Cr$_{2}$FeGaN (chromium iron gallium nitride) (P4/mmm), (001) plane strained biaxially by +2.4%, remaining dimensions unchanged by rMS-RPBEl (remark: doubtful) -> density of states within about 0.2 eV of the Fermi energy 0.730 states/eV per atom, spin polarization P close to the Fermi level -36.26 %, largest atomic spin magnetic moment 2.356 Bohr magnetons, strain-induced change in total energy 15.99 meV per atom, avg. in-plane stress (+ = tension) 7.711 GPa
L10 PdHg, shear strain of +3% between the [100] and [001] directions by r2SCAN meta-GGA -> density of states within about 0.2 eV of the Fermi energy 0.259 states/eV per atom, mean Fermi velocity ⟨v$_{F}$⟩ 10.29 10⁵ m/s, strain-induced change in total energy 3.169 meV per atom, shearing stress 1.754 GPa
Cd-Co compound Cd$_{4}$Co (Ibam) by r2SCAN meta-GGA -> density of states within about 0.2 eV of the Fermi energy 0.529 states/eV per atom, spin polarization P close to the Fermi level -44.18 %, largest atomic spin magnetic moment 1.644 Bohr magnetons
Mn-Fe-Al compound MnFe$_{5}$Al$_{4}$ (P4/mmm) by r2SCAN meta-GGA -> density of states within about 0.2 eV of the Fermi energy 0.736 states/eV per atom, spin polarization P close to the Fermi level -8.34 %, largest atomic spin magnetic moment 2.545 Bohr magnetons